First-principles data

Q: What does r2SCAN+rVV10 give for C4H9NO4S (space group Pc)?
A: The calculated energy band gap is 4.3 eV.

Q: What does r²SCAN give for Ag7Te2S2 (space group C2/m)?
A: The ρλ along the worst axis is 57.3 ×10⁻¹⁶ Ω m².

Q: What does r²SCAN give for Ca12Ag6Al (space group Im-3)?
A: The interstitial electron count per f.u. is 0.30.

Task: estimate the r²SCAN result for Ca11GaP9 (space group Iba2).
Answer: a-axis hole mass mh,a 0.33 mₑ, effective hole mass along the crystallographic c axis 0.54 mₑ and effective hole mass parallel to b 1.2 mₑ

Q: What does r²SCAN give for W2Mn21C6 (space group Fm-3m)?
A: The mean Bader basin volume V_Bader of W is 16.4 Å^3, the mean Bader basin volume V_Bader of Mn is 10.2 Å^3 and the mean Bader basin volume V_Bader of C is 9.5 Å^3.

Task: estimate the r²SCAN result for Rb2AgHgF6 (space group Fm-3m).
Answer: abs(m_spin) on Ag (SOC) 0.36 Bohr magnetons

Q: What does r²SCAN give for Mn6Ni16Si7 (space group Fm-3m)?
A: The magnetization M is 0.0 μ_B/atom.

Task: estimate the r2SCAN+U result for RbCr(C2O4)2·2H2O (space group C2/m).
Answer: principal component of the electric field gradient at the carbon site 3.45 ×10²¹ V/m² and (Vxx − Vyy)/Vzz at the C site 0.65

Task: estimate the r²SCAN result for Mn2Ni4GaAl (space group P4/mmm).
Answer: plasma frequency 6.39 eV, r.m.s. Fermi speed 7.03 ×10⁵ m/s, ρλ 9.40 ×10⁻¹⁶ Ω m², ωp,min 5.83 eV, largest intraband plasma frequency 7.37 eV and ρ × λ (best axis) 6.09 ×10⁻¹⁶ Ω m²

Task: estimate the r²SCAN result for Sc4Mg3Co2 (space group P2/m).
Answer: interstitial electron count per f.u. 0.04

Task: estimate the r²SCAN result for MgSi (space group Pnma).
Answer: mean Bader basin volume V_Bader of Mg 6.8 Å^3 and mean Bader basin volume V_Bader of Si 30.9 Å^3

Task: estimate the r2SCAN+rVV10 result for CsRb3Ag2Bi2 (space group Pm).
Answer: valence-band separation Ev1 − Ev2 0.04 eV